First-principles data

Crystal, System, Method, Remark, Result
InGaZnO₄ in the amorphous state, "O atom (of a hydroxyl; neighbours Ga at 1.89 Å (which has 4 O), Zn at 2.03 Å (4 O); H at 0.984 Å; 0.98 Å from the defect) at interstitial H (charge +1; as a hydroxyl; nearest metals Ga at 2.3 Å, Ga at 2.4 Å, Zn at 2.6 Å, Zn at 2.6 Å and Ga at 2.9 Å), spectrum broadened by 1 eV, photon energies calibrated using the experimental ZnO peak", LAK with a full core hole on r2SCAN geometries, such values missed their lab check; a learned potential made the glass, onset of the O K-edge absorption (where the cross-section reaches 0.25 Mb) 533.82 eV; centroid of the O K-edge absorption (over 528 to 548 eV) 539.47 eV; peak energy of the O K-edge absorption (1st of 3 peaks) 536.7 eV; peak energy of the O K-edge absorption (2nd of 3 peaks) 538.6 eV; peak energy of the O K-edge absorption (3rd of 3 peaks) 546.5 eV
Ga₂O₃ in the amorphous state, "O atom (of a hydroxyl; neighbours Ga at 1.84 Å (which has 4 O), Ga at 1.87 Å (5 O); H at 1.006 Å; 1.01 Å from the defect) at interstitial H (charge +1; as a hydroxyl; nearest metals Ga at 2.3 Å, Ga at 2.4 Å, Ga at 2.4 Å, Ga at 2.8 Å and Ga at 3.0 Å), spectrum broadened by 1 eV, photon energies calibrated using the experimental ZnO peak", r2SCAN with half a core hole, such values missed their lab check; a learned potential made the glass, onset of the O K-edge absorption (where the cross-section reaches 0.25 Mb) 534.53 eV; centroid of the O K-edge absorption (over 528 to 548 eV) 540.80 eV; peak energy of the O K-edge absorption (1st of 2 peaks) 536.7 eV; peak energy of the O K-edge absorption (2nd of 2 peaks) 540.5 eV
amorphous InZnO_x (In/Zn = 1/3), "O atom (neighbours Zn at 2.07 Å (which has 4 O), In at 2.14 Å (6 O), In at 2.18 Å (6 O), In at 2.18 Å (6 O)), pristine, quenched model 4, 1 eV broadening, energies calibrated against the measured ZnO peak", r2SCAN with a full core hole, such values missed their lab check; a learned potential made the glass, onset of the O K-edge absorption (where the cross-section reaches 0.25 Mb) 531.91 eV; centroid of the O K-edge absorption (over 528 to 548 eV) 538.32 eV; peak energy of the O K-edge absorption (1st of 4 peaks) 534.1 eV; peak energy of the O K-edge absorption (2nd of 4 peaks) 538.2 eV; peak energy of the O K-edge absorption (3rd of 4 peaks) 540.1 eV; peak energy of the O K-edge absorption (4th of 4 peaks) 545.3 eV
amorphous 5:1:6 indium-gallium-zinc oxide, "O atom (neighbours In at 2.10 Å (which has 4 O), Zn at 2.14 Å (5 O), In at 2.16 Å (5 O), Zn at 2.24 Å (5 O)), pristine, quenched model 2, 1 eV broadening, energies calibrated against the measured ZnO peak", LAK with a full core hole on r2SCAN geometries, such values missed their lab check; a learned potential made the glass, onset of the O K-edge absorption (where the cross-section reaches 0.25 Mb) 531.21 eV; centroid of the O K-edge absorption (over 528 to 548 eV) 537.93 eV; peak energy of the O K-edge absorption (1st of 2 peaks) 533.6 eV; peak energy of the O K-edge absorption (2nd of 2 peaks) 537.6 eV